Calculated properties

crystal & symmetry & functional & lowest photon energy with direct absorption coefficient α$_{dir}$ ≥ 1 μm⁻¹ [eV] & calculated offset of the absorption onset above the band gap [eV] & lowest photon energy with direct absorption coefficient α$_{dir}$ ≥ 10 μm⁻¹ [eV] & direct contribution to the absorption coefficient at 589 nm [per μm] & maximum theoretical PV efficiency for a 0.5-micrometer-thick absorber (direct absorption only) [%] \\
\hline
C$_{14}$H$_{10}$N$_4$O$_6$Zn & P$\bar{1}$ & r2SCAN+rVV10 shifted to the HSE06 gap & 4.52 & 0.48 & 4.95 & 0.00 & 0.0 \\